Simulation summary

TaWCo (P3m1) by PET-OMat-S (machine-learned potential) => formation energy from the elements 0.3 eV per atom
Zn₂SeTe (Pm) by r²SCAN => formation energy from the elements -0.7 eV per atom
fluorite zirconia by r²SCAN => formation energy from the elements -3.7 eV per atom; vs experiment: ZrO2 (monoclinic, P21/c): formation enthalpy = -258.1 kcal/mol, or -3.731 eV/atom
Pb₂FeSrS₆ (I4̄2m) by SevenNet-l3i5 (machine-learned potential) => formation energy from the elements -0.2 eV per atom
sulfur hexachloride (SCl₆) (Im3̄m) by r2SCAN+rVV10 => formation energy from the elements -0.1 eV per atom
LiPTeO₆ (Imma) by MACE-MPA-0 (machine-learned potential) => formation energy from the elements -1.6 eV per atom
AlGaIn₄As₅P (Cm) by PET-OMat-S (machine-learned potential) => formation energy from the elements -0.3 eV per atom
BAlPSb (Pmm2) by PET-MAD-S 1.6 (machine-learned potential) => formation energy from the elements 0.0 eV per atom
Hf3NbO8 (I-42m) by revPBE => formation energy from the elements -3.1 eV per atom
Pd₆PtFe₇ (P4/mmm) by PW91 (remark: doubtful: it includes the strain energy of another functional's geometry) => formation energy from the elements -0.1 eV per atom
InScLaN₃ (Imm2) by GGA-PBE => formation energy from the elements -0.9 eV per atom
TaSbO5 (Pmma) by GGA-PBEsol => formation energy from the elements -2.1 eV per atom
Al₃PAs₂ (I4̄m2) by SCAN => formation energy from the elements -0.7 eV per atom
NbBiSe₄ (P6̄m2) by DFT-LDA (remark: doubtful: it includes the strain energy of another functional's geometry) => formation energy from the elements -0.4 eV per atom
ZrHfSe₃Te₃ (Pm) by PBE+D3(BJ) => formation energy from the elements -0.8 eV per atom
Zr₃SiO₈ (Pmm2) by MACE-MPA-0 (machine-learned potential) => formation energy from the elements -3.1 eV per atom
Hf7NbC4 (R3m) by GGA-PBE => formation energy from the elements -0.7 eV per atom
Sc3SnN (Pm-3m) by GGA-PBEsol => formation energy from the elements -1.3 eV per atom
Cr₂Cl₅ (C2/c) by r²SCAN (remark: doubtful: it includes the strain energy of another functional's geometry) => formation energy from the elements -1.3 eV per atom
Al₃GaO₆ (Pm) by GGA-PBE => formation energy from the elements -2.6 eV per atom
PbCsI₂Br (Pmmm), relaxed from Pmmm by revPBE+D3 => formation energy from the elements -1.4 eV per atom
InScY₂N₄ (P2/m) by GGA-PBE (remark: doubtful: it includes the strain energy of another functional's geometry) => formation energy from the elements -1.2 eV per atom
Nb₂TaC₃ (Immm) by GGA-PBEsol => formation energy from the elements -0.7 eV per atom
HfZrO4 (R-3m) by LAK (remark: doubtful: it includes the strain energy of another functional's geometry) => formation energy from the elements -3.8 eV per atom